First-principles data

Calculations on NaGdTiO4 (space group P4/nmm) with r2SCAN meta-GGA yield an elastic stiffness constant C11 of 224 GPa, an elastic stiffness constant C12 of 53.5 GPa, an elastic stiffness constant C13 of 102 GPa, an elastic stiffness constant C33 of 166 GPa, an elastic stiffness constant C44 of 53.0 GPa and an elastic stiffness constant C66 of 74.2 GPa.
Calculations on Al1 Si1 W1 (space group Fdd2, no. 43) with r2SCAN meta-GGA yield an elastic stiffness constant C44 of 73.4 GPa, an elastic stiffness constant C55 of 139 GPa and an elastic stiffness constant C66 of 96.3 GPa.
With r2SCAN meta-GGA, we obtain for CaEr2S4 (space group Pnma) an elastic stiffness constant C11 of 113 GPa, an elastic stiffness constant C12 of 40.8 GPa, an elastic stiffness constant C13 of 52.1 GPa, an elastic stiffness constant C22 of 150 GPa, an elastic stiffness constant C23 of 33.9 GPa and an elastic stiffness constant C33 of 114 GPa.
With r²SCAN+rVV10, we obtain for Bi2 Mg1 S4 (space group R-3m, no. 166) an elastic stiffness constant C11 of 102 GPa, an elastic stiffness constant C12 of 34.2 GPa, an elastic stiffness constant C13 of 20.0 GPa, an elastic stiffness constant C33 of 43.5 GPa, an elastic stiffness constant C44 of 17.6 GPa and an elastic stiffness constant C14 of 5.5 GPa.
With r2SCAN meta-GGA, we obtain for BaMg11Au (space group C2/m) an elastic stiffness constant C46 of 0.9 GPa.
With r2SCAN meta-GGA, we obtain for Bi5 Cu2 O12 (space group C2/m, no. 12) an elastic stiffness constant C44 of 52.1 GPa, an elastic stiffness constant C55 of 37.9 GPa, an elastic stiffness constant C66 of 57.2 GPa, an elastic stiffness constant C15 of 12.3 GPa, an elastic stiffness constant C25 of -4.7 GPa and an elastic stiffness constant C35 of -19.8 GPa.
Calculations on Rh2 Sc3 Y2 (space group C2/m, no. 12) with r2SCAN meta-GGA yield an elastic stiffness constant C46 of 3.8 GPa.
With r2SCAN meta-GGA, we obtain for Ca1 Cu1 Ge2 Ir1 (space group I-4m2, no. 119) an elastic stiffness constant C11 of 169 GPa, an elastic stiffness constant C12 of 57.4 GPa, an elastic stiffness constant C13 of 82.1 GPa, an elastic stiffness constant C33 of 161 GPa, an elastic stiffness constant C44 of 49.7 GPa and an elastic stiffness constant C66 of 15.1 GPa.
Calculations on Sb2 Se1 Te3 Y6 (space group C2/m, no. 12) with r²SCAN+rVV10 yield an elastic stiffness constant C46 of -11.9 GPa.
With r²SCAN+rVV10, we obtain for Al1 Cs6 K3 Sb4 (space group P6_3/mmc, no. 194) an elastic stiffness constant C11 of 29.7 GPa, an elastic stiffness constant C12 of 10.1 GPa, an elastic stiffness constant C13 of 9.0 GPa, an elastic stiffness constant C33 of 27.3 GPa and an elastic stiffness constant C44 of 7.9 GPa.
With r2SCAN meta-GGA, we obtain for Cu1 Ti1 Zr1 (space group P4/nmm, no. 129) an elastic stiffness constant C11 of 184 GPa, an elastic stiffness constant C12 of 70.8 GPa, an elastic stiffness constant C13 of 105 GPa, an elastic stiffness constant C33 of 173 GPa, an elastic stiffness constant C44 of 62.6 GPa and an elastic stiffness constant C66 of 47.9 GPa.
With r²SCAN+rVV10, we obtain for C4H12N2S2Zn (space group C2/c, no. 15) an elastic stiffness constant C11 of 20.4 GPa, an elastic stiffness constant C12 of 10.8 GPa, an elastic stiffness constant C13 of 5.0 GPa, an elastic stiffness constant C22 of 21.0 GPa, an elastic stiffness constant C23 of 7.3 GPa and an elastic stiffness constant C33 of 18.5 GPa.
Calculations on Ga2 Hf1 Ni1 (space group I4mm, no. 107) with r2SCAN meta-GGA yield an elastic stiffness constant C11 of 235 GPa, an elastic stiffness constant C12 of 101 GPa, an elastic stiffness constant C13 of 107 GPa, an elastic stiffness constant C33 of 246 GPa, an elastic stiffness constant C44 of 102 GPa and an elastic stiffness constant C66 of 83.7 GPa.
With r²SCAN+U, we obtain for Co2 Mn3 Ni1 O24 P6 (space group P1, no. 1) an elastic stiffness constant C24 of -0.5 GPa, an elastic stiffness constant C25 of 2.5 GPa, an elastic stiffness constant C26 of -2.7 GPa, an elastic stiffness constant C34 of -0.4 GPa, an elastic stiffness constant C35 of -1.9 GPa and an elastic stiffness constant C36 of 2.4 GPa.
Calculations on Ba8V7O22 (space group C2/m) with r²SCAN+U yield an elastic stiffness constant C44 of 36.2 GPa, an elastic stiffness constant C55 of 38.9 GPa, an elastic stiffness constant C66 of 42.3 GPa, an elastic stiffness constant C15 of 2.0 GPa, an elastic stiffness constant C25 of -3.8 GPa and an elastic stiffness constant C35 of -1.1 GPa.
Calculations on In4 N12 P6 S1 (space group Cm, no. 8) with r2SCAN meta-GGA yield an elastic stiffness constant C11 of 115 GPa, an elastic stiffness constant C12 of 32.7 GPa, an elastic stiffness constant C13 of 0.4 GPa, an elastic stiffness constant C22 of 200 GPa, an elastic stiffness constant C23 of 20.1 GPa and an elastic stiffness constant C33 of 175 GPa.